First-principles data

r2SCAN meta-GGA run on La-Co-Ir-Pd compound La8CoIrPd2 [P2/m] finished: nearest neighbours (La–Co) = 2.77 Å, nearest neighbours (La–Ir) = 2.89 Å, nearest neighbours (La–Pd) = 2.89 Å
r²SCAN+U run on FeGa2O4 (iron gallium oxide) [I41/amd] finished: distance to the next valence band of its spin = 1.58 eV